Simulation summary

compound, symmetry, theory, remark, E_form [eV atom⁻¹]
Sn2Ge9Si, #156, hybrid DFT (HSE06), -, 0.1
WCu6Sn, #123, optB86b-vdW, doubtful: it includes the strain energy of another functional's geometry, 0.2
ScAs3Se6, #160, r²SCAN+rVV10, doubtful: it includes the strain energy of another functional's geometry, -0.6
SnGe7Si4, #156, BLYP, -, 0.1